At the HSE06 level, layered perovskite strontium pyroniobate in Cmc2_1, No. 36 shows a static dielectric constant of 54.7. Measurements on it find a static permittivity of 48 (at 10 kHz).

At the r2SCANh level, disodium trititanate (Na2Ti3O7) in P2_1/m, No. 11 shows a static dielectric constant of 24.9.

According to HSE06, SrZnO2 in Pmc21 has a static dielectric constant of 10.9.

According to r2SCANh, Cd3PI3 in Pm, No. 6 has a static dielectric constant of 8.4.